Within DFT (r2SCAN), alpha-ZrSi in #62 is found to have a shear modulus of 99 GPa and a Young's modulus of 243 GPa. Lu2AgGa3 in #156 was studied in DFT (r2SCAN), where its shear modulus equals 53 GPa and its Young's modulus equals 131 GPa. CaRh2O4 in Pnma was studied in DFT (r2SCAN), where its shear modulus equals 88 GPa and its Young's modulus equals 230 GPa. Within DFT (r2SCAN), BiScHf2O8 in #3 is found to have a shear modulus of 74 GPa and a Young's modulus of 193 GPa. Cd2In3Sn3O12 in R3 was studied in DFT (PBEsol), where its shear modulus equals 53 GPa and its Young's modulus equals 142 GPa. Within DFT (r2SCAN), HoCoNi2Be2 in #65 is found to have a shear modulus of 81 GPa and a Young's modulus of 204 GPa. Ti8Ga4N in #123 was studied in DFT (r2SCAN), where its shear modulus equals 71 GPa and its Young's modulus equals 183 GPa. ZnBe3O4 in #121 was studied in DFT (r2SCAN), where its shear modulus equals 115 GPa and its Young's modulus equals 289 GPa. Within DFT (r2SCAN), ThMg2Si2 in #123 is found to have a shear modulus of 60 GPa and a Young's modulus of 146 GPa. Within DFT (r2SCAN), MgV3O4 in #12 is found to have a shear modulus of 113 GPa and a Young's modulus of 282 GPa. BeGa2SnP4 in #82 was studied in DFT (r2SCAN), where its shear modulus equals 56 GPa and its Young's modulus equals 137 GPa. Ta3N in #15 was studied in DFT (r2SCAN), where its shear modulus equals 114 GPa and its Young's modulus equals 299 GPa.